Q: What does PET-OMat-S (machine-learned potential) give for Mn6Al11Tl (P-1) (far pair) (remark: not the ground state)?
A: The interaction energy of the pair (negative for attraction) is -0.091 eV.

Q: What does HSE06 give for TiIn7As5Sb3 (Cm) (close pair) (remark: doubtful: it includes the strain energy of another functional's geometry)?
A: The interaction energy of the pair (negative for attraction) is 0.033 eV.

Task: estimate the PBEsol result for Cd9Al2Zn13O24 (P3) (far pair) (remark: doubtful: the reference from which the result counts may be unsound).
Answer: interaction energy of the pair (negative for attraction) 1.038 eV

Task: estimate the r2SCAN+D3(BJ)-ATM result for Mg7BiTe8 (P-4m2) (far pair) (remark: doubtful: the cell, or its vacuum, may be too small for this result).
Answer: interaction energy of the pair (negative for attraction) -0.346 eV

Q: What does HISS give for Ir6Cu6Al11Ga (Cm) (far pair) (remark: doubtful: it includes the strain energy of another functional's geometry)?
A: The interaction energy of the pair (negative for attraction) is 0.011 eV.

Q: What does rMS-RPBEl give for W4SiSe7 (P-6m2) (close pair) (remark: doubtful: it includes the strain energy of another functional's geometry)?
A: The interaction energy of the pair (negative for attraction) is -0.763 eV.

Q: What does HSEsol give for Sc4CdGa11 (Ama2) (far pair) (remark: doubtful: it includes the strain energy of another functional's geometry)?
A: The interaction energy of the pair (negative for attraction) is 0.043 eV.

Task: estimate the B1WC result for Ga9TeSe5S3 (P31m) (middle pair) (remark: doubtful: it includes the strain energy of another functional's geometry).
Answer: interaction energy of the pair (negative for attraction) -0.038 eV

Q: What does HISS give for In6ReSe7 (P1) (middle pair) (remark: doubtful: it includes the strain energy of another functional's geometry)?
A: The interaction energy of the pair (negative for attraction) is 0.306 eV.

Task: estimate the r2SCAN+SOC result for MnMo5Ru2C4N4 (P-3m1) (far pair) (remark: doubtful: the cells may differ in a second way, such as a distortion that only some of them made, so their differences needn't come from the stated change).
Answer: interaction energy of the pair (negative for attraction) 0.212 eV

Task: estimate the r2SCAN+rVV10+SOC result for Y3Ta6ON11 (Cm) (middle pair) (remark: doubtful: it includes the strain energy of another functional's geometry).
Answer: interaction energy of the pair (negative for attraction) 0.015 eV

Task: estimate the PBEsol result for In5SnSe6 (P-1) (close pair) (remark: doubtful).
Answer: interaction energy of the pair (negative for attraction) -0.069 eV